First-principles data

1. FePt6Cu (space group P4/mmm, #123): DFT (r2SCAN) shortest Fe–Pt bond length 2.73 Å, dNN(Pt–Pt) 2.73 Å, shortest Pt–Cu bond length 2.74 Å
2. Mg5ZnGa4 (space group P4/mmm): DFT (r2SCAN) shortest Mg–Zn bond length 2.82 Å, shortest Mg–Ga bond length 2.89 Å
3. EuOsGeSi (space group P21/m, #11): DFT (r2SCAN) shortest Os–Si bond length 2.39 Å, shortest Os–Ge bond length 2.44 Å, shortest Eu–Si bond length 3.00 Å
4. CsRbAl2F8 (space group R-3, #148): DFT (r2SCAN) shortest Al–F bond length 1.68 Å, shortest Rb–F bond length 2.90 Å, shortest Cs–F bond length 3.03 Å
5. V5Rh6Ga (space group Immm, #71): DFT (r2SCAN) shortest V–Rh bond length 2.50 Å, shortest Rh–Ga bond length 2.54 Å, dNN(V–V) 2.63 Å
6. Ba2YFe3O8 (space group P4/mmm, #123): r2SCAN+U shortest Fe–O bond length 1.84 Å, shortest Y–O bond length 2.40 Å, shortest Ba–O bond length 2.75 Å
7. MnIn2F5 (space group Pbcn, #60): r2SCAN+U shortest Mn–F bond length 2.11 Å, shortest In–F bond length 2.22 Å
8. AuNpN (space group P4/nmm, #129): DFT (r2SCAN) shortest Np–N bond length 2.24 Å, dNN(Au–Au) 3.01 Å
9. Tl2FeSbF6 (space group P21/m, #11): r2SCAN+U+rVV10 shortest Fe–F bond length 1.97 Å, shortest Sb–F bond length 2.16 Å, shortest Tl–F bond length 2.58 Å
10. BaCaGaGe (space group Amm2, #38): DFT (r2SCAN) shortest Ga–Ge bond length 2.61 Å, shortest Ca–Ge bond length 3.16 Å, shortest Ba–Ge bond length 3.37 Å
11. La6Sb4O12Te3 (space group Fd-3m, #227): DFT (r2SCAN) shortest Sb–O bond length 2.02 Å, shortest La–O bond length 2.41 Å, shortest La–Te bond length 3.19 Å, shortest Sb–Te bond length 3.49 Å
12. KTlOs2O8 (space group C2/m, #12): DFT (r2SCAN) shortest Os–O bond length 1.73 Å, shortest K–O bond length 2.76 Å, shortest Tl–O bond length 2.80 Å
13. Ca5Zn2Bi (space group I4/mcm, #140): DFT (r2SCAN) dNN(Zn–Zn) 2.56 Å, shortest Ca–Zn bond length 3.15 Å, shortest Ca–Bi bond length 3.39 Å
14. HfF4·3H2O (space group P21/c): r2SCAN+rVV10 shortest O–H bond length 0.97 Å, shortest H–F bond length 1.57 Å, shortest Hf–F bond length 2.03 Å
15. K3NpF6 (space group P21/c): r2SCAN+U shortest Np–F bond length 2.30 Å, shortest K–F bond length 2.55 Å
16. Mg2MnO3 (space group Immm, #71): r2SCAN+U shortest Mg–O bond length 2.08 Å, shortest Mn–O bond length 2.15 Å
17. Sc2ZrSnB (space group P4/mmm, #123): DFT (r2SCAN) shortest Sc–B bond length 2.31 Å, shortest Zr–B bond length 2.33 Å, shortest Zr–Sn bond length 3.27 Å
18. K2SnSi6O15 (space group P-1): DFT (r2SCAN) shortest Si–O bond length 1.58 Å, shortest Sn–O bond length 2.03 Å, shortest K–O bond length 2.74 Å
19. ScPt2In2 (space group Pmmn, #59): DFT (r2SCAN) shortest Pt–In bond length 2.74 Å, shortest Sc–Pt bond length 2.75 Å
20. NiIr2Pt (space group I-4m2): DFT (r2SCAN) dNN(Ir–Ir) 2.68 Å, shortest Ni–Ir bond length 2.68 Å, shortest Ni–Pt bond length 2.68 Å
21. Sc3AuO (space group P4/mbm, #127): DFT (r2SCAN) shortest Sc–O bond length 2.19 Å, shortest Sc–Au bond length 2.88 Å
22. Ba2PdZn7 (space group P-4m2, #115): DFT (r2SCAN) shortest Pd–Zn bond length 2.58 Å, dNN(Zn–Zn) 2.58 Å, shortest Ba–Zn bond length 3.46 Å
23. Li2PbNpBr8 (space group P-1, #2): r2SCAN+rVV10 shortest Li–Br bond length 2.49 Å, shortest Np–Br bond length 2.73 Å, shortest Pb–Br bond length 2.97 Å
24. La2Au2Si3 (space group Cmcm, #63): DFT (r2SCAN) dNN(Si–Si) 2.35 Å, shortest Au–Si bond length 2.54 Å, shortest La–Au bond length 3.14 Å, shortest La–Si bond length 3.19 Å
25. MgCuSi (space group P4/nmm): DFT (r2SCAN) shortest Cu–Si bond length 2.42 Å, shortest Mg–Si bond length 2.71 Å
26. Ca2Ir4Ge3Si (space group P-4m2, #115): DFT (r2SCAN) shortest Ir–Ge bond length 2.44 Å, shortest Ir–Si bond length 2.44 Å, shortest Ca–Ge bond length 3.19 Å
27. CH6Br3CaP (space group P1, #1): r2SCAN+rVV10 shortest C–H bond length 1.09 Å, shortest P–H bond length 1.39 Å, shortest H–Br bond length 2.56 Å, shortest Ca–Br bond length 2.87 Å
28. Cs2ReOCl5 (space group I4mm, #107): r2SCAN+rVV10 shortest Re–O bond length 1.68 Å, shortest Re–Cl bond length 2.39 Å, shortest Cs–Cl bond length 3.55 Å
29. Y8MnIn3 (space group P63mc): DFT (r2SCAN) shortest Y–Mn bond length 2.94 Å, shortest Y–In bond length 3.08 Å
30. CaMg3Pd4 (space group P4/mmm): DFT (r2SCAN) shortest Mg–Pd bond length 2.74 Å, shortest Ca–Pd bond length 2.89 Å
31. C12H8Br2S (space group Pc, #7): r2SCAN+rVV10 shortest C–H bond length 1.08 Å, dNN(C–C) 1.35 Å, shortest C–S bond length 1.72 Å, shortest C–Br bond length 1.87 Å
32. MoZn3 (space group Cmmm, #65): DFT (r2SCAN) shortest Mo–Zn bond length 2.67 Å, dNN(Zn–Zn) 2.67 Å